HSE run on B-Ta2O5, (100) surface plane, O termination above Ta, from the bulk band edges finished: electron affinity = 4.18 eV; vs experiment: Ta2O5 (phase not stated): electron affinity 3.3 eV
r²SCAN with HSE06 band edges run on monoclinic AlNbO4 (space group #12), vanadium-for-niobium substitution (remark: Its formation energy is below zero at every Fermi level, so either the crystal takes up this defect in bulk, or a competing phase that would limit it isn't listed) finished: charge-state transition level (0/-1) referenced to the VBM = 3.25 eV, charge-state transition level (0/-1) under the CBM = 1.42 eV
r²SCAN+rVV10 with HSE06 band edges run on ZnIn2TeSe3 (space group P1), Ho on In's site, site 1a at 0.26 0.77 0.51, in the growth that favours it most finished: defect formation energy ΔH_D,q (q = +1, E_F = E_V) = 1.27 eV, defect formation energy ΔH_D,q (q = 0, E_F = E_V) = 1.47 eV, defect formation energy ΔH_D,q (q = -1, E_F = E_V) = 3.70 eV, defect formation energy ΔH_D,q (q = -2, E_F = E_V) = 5.30 eV
r²SCAN with HSE06 band edges run on Li5La5Si4N12 (space group #117), point defect Zr_La, 2d (0, 0.5, 0.5), growth limit minimizing the defect's ΔH_f (remark: further charges may be stable) finished: formation energy with the Fermi level at midgap = 0.77 eV